ordered Ta0.5Nb1.5CAs (No. 156), cell parameters taken from TaNb3C2P2; PBEsol (remark: without LO-TO splitting); highest zone-center phonon 679 cm-1
β-Ga2Se3, (001)-plane biaxial strain: +1.6%, cell clamped out of plane; r2SCAN (remark: without LO-TO splitting); highest zone-center phonon 279 cm-1
Ca3YLu2Ir6 (No. 65); PBEsol (remark: without LO-TO splitting); highest zone-center phonon 259 cm-1
YLuPBiO8 (No. 119); SevenNet-0+D3(BJ) (machine-learned potential) (remark: without LO-TO splitting); highest zone-center phonon 949 cm-1
Ba2TlVO6 (No. 225); HSE06 (remark: without LO-TO splitting); highest zone-center phonon 775 cm-1
ZrAu4 (No. 87), cell parameters taken from TiAu4; PET-OMat-S (machine-learned potential) (remark: without LO-TO splitting); highest zone-center phonon 184 cm-1
Zn3IrSn8 (No. 221); PBEsol (remark: without LO-TO splitting); highest zone-center phonon 156 cm-1
InAl4P4Sb (R3m), -1.5% uniaxial strain along [11-20]; PET-OMat-S (machine-learned potential) (remark: without LO-TO splitting); highest zone-center phonon 441 cm-1
Rh2Sn3Pb (No. 42), under 6 GPa; PBEsol (remark: without LO-TO splitting); highest zone-center phonon 245 cm-1
A15 V3Au; PBEsol (remark: without LO-TO splitting); highest zone-center phonon 238 cm-1
H3F2 (P1), at 4.5 GPa; rVV10 (remark: without LO-TO splitting); highest zone-center phonon 4380 cm-1
AgIn3As2S2 (P-4m2), at 4.5 GPa; r2SCAN (remark: without LO-TO splitting); highest zone-center phonon 311 cm-1
BaBi (No. 12); PBEsol (remark: without LO-TO splitting); highest zone-center phonon 116 cm-1
ε-Cu3Sn (No. 59), strained +1.5% in shear between [010] and [100]; r2SCAN (remark: without LO-TO splitting); highest zone-center phonon 220 cm-1
ordered In0.5Al0.5P (No. 160), (11-20) in-plane biaxial strain of +1%; PBEsol (remark: without LO-TO splitting); highest zone-center phonon 429 cm-1
LaCr2Si2C (P4/mmm), +0.5% uniaxial strain along [001]; PBEsol (remark: without LO-TO splitting); highest zone-center phonon 554 cm-1
AlB2-type CrB2 (No. 191), strained +2.25% in shear between [1-100] and [11-20]; PBEsol (remark: without LO-TO splitting); highest zone-center phonon 962 cm-1
Pt3Hg2 (No. 164); SevenNet-l3i5 (machine-learned potential) (remark: without LO-TO splitting); highest zone-center phonon 136 cm-1
Si7C (No. 115); r2SCAN (remark: without LO-TO splitting); highest zone-center phonon 591 cm-1
Sc2HfZn (No. 123); HSE06 (remark: without LO-TO splitting); highest zone-center phonon 193 cm-1
Ba2SeF2 (No. 139); PET-MAD-S 1.6+D3(BJ) (machine-learned potential) (remark: without LO-TO splitting); highest zone-center phonon 276 cm-1
Ti4Pt (No. 166); PET-MAD-S 1.6 (machine-learned potential) (remark: without LO-TO splitting); highest zone-center phonon 262 cm-1
Pt6SiGe (I-42m); PBEsol (remark: without LO-TO splitting); highest zone-center phonon 367 cm-1
CaYNi2As2 (No. 164); PET-OMat-S (machine-learned potential) (remark: without LO-TO splitting); highest zone-center phonon 261 cm-1